At the DFT-r2SCAN level, the titanium tantalum carbide Ti2TaC3 [Pnma] shows a permittivity at 633 nm (ε1) of 8.6 and a permittivity at 633 nm (ε2) of 8.8.
At the DFT-r2SCAN level, Ba4Cu3ScO9 [Pm-3n] shows a bulk modulus of 124 GPa.
At the r²SCAN+rVV10 level, C4H10Al3FNO13P3 [P-1] shows a mean Bader charge (F) of -0.90 e.
At the DFT-r2SCAN level, Zr6MnBi2 [P-62m] shows a quadrupole coupling size (Bi) of 61.9 MHz and a highest NQR line (Bi) of 10.3 MHz.
At the r²SCAN+rVV10 level, barium zirconium trisulfide (BaZrS3) [C2/m] shows a volume of 25.6 Å³ per atom.
At the DFT-r2SCAN level, CaLaZnIn [F-43m] shows an elastic constant (C11) of 72.2 GPa, an elastic constant (C12) of 31.7 GPa and an elastic constant (C44) of 35.5 GPa.
According to DFT-r2SCAN, intermetallic Y2Rh4Ga3Al [P-4m2] has a plasma frequency of 4.32 eV, a rms Fermi velocity of 5.29 ×10⁵ m/s, a resistivity times mean free path of 14.5 ×10⁻¹⁶ Ω m², a lowest plasma frequency of 3.63 eV, a highest plasma frequency of 4.63 eV and a resistivity times mean free path along best axis of 12.5 ×10⁻¹⁶ Ω m².
At the DFT-r2SCAN level, intermetallic YMgAg4Al2 [R-3m] shows an elastic constant (C11) of 151 GPa, an elastic constant (C12) of 63.6 GPa, an elastic constant (C13) of 65.6 GPa, an elastic constant (C33) of 87.3 GPa, an elastic constant (C44) of 30.6 GPa and an elastic constant (C14) of -18.0 GPa.
According to DFT-r2SCAN, the hafnium manganese boride HfMnB4 [Pbam] has an energy of formation of -0.67 eV per atom.
According to r²SCAN+U shifted to the HSE06 gap, the rubidium magnesium iron fluoride RbMgFeF6 [Imma] has an onset of direct absorption at 1 per μm of 5.32 eV, a calculated onset above band gap of 0.16 eV, an onset of direct absorption at 10 per μm of 5.80 eV, a direct absorption at 589 nm of 0.00 per μm and an efficiency of an ideal solar cell 0.5 μm thick by direct absorption of 0.0 %.
At the r²SCAN+U level, the calcium copper oxide CaCu3O4 [Cmmm] shows a field gradient Vzz (Ca) of -0.82 ×10²¹ V/m², a field gradient's asymmetry (Ca) of 0.07, a quadrupole coupling size (Ca) of 0.809 MHz, a highest NQR line (Ca) of 0.173 MHz, a field gradient Vzz (O) of 7.59 ×10²¹ V/m² and a field gradient's asymmetry (O) of 0.90.
According to DFT-r2SCAN, intermetallic Gd3Mg3AuTl2 [P-62m] has a nearest neighbours (Mg–Au) of 2.87 Å, a nearest neighbours (Mg–Tl) of 2.97 Å and a nearest neighbours (Gd–Au) of 3.09 Å.